rhombohedral CaMgTe2 (space group R-3m)
functional: PBEsol
formation energy: -1.23 eV per atom

tetragonal Nb3VNi4 (space group I4mm)
functional: HSE06
formation energy: -0.10 eV per atom

tetragonal Ag2AuTlTiTe4 (space group P-42m)
functional: mBEEF
formation energy: -0.41 eV per atom

tetragonal Au5Sn2 (space group P4/mmm)
functional: OFR2
remark: doubtful: it includes the strain energy of another functional's geometry
formation energy: -0.01 eV per atom

triclinic BiSbNb2O8 (space group P-1)
functional: SevenNet-l3i5+D3(BJ) (machine-learned potential)
formation energy: -2.08 eV per atom

rhombohedral CaNi2Si (space group R-3m)
functional: rSCAN
formation energy: -0.53 eV per atom

rhombohedral SnHg3ZnTe5 (space group R3m)
functional: PET-OMAD-S (machine-learned potential)
formation energy: -0.13 eV per atom

monoclinic Mg2Zn2Se3S (space group C2)
functional: PET-OMat-S (machine-learned potential)
formation energy: -1.00 eV per atom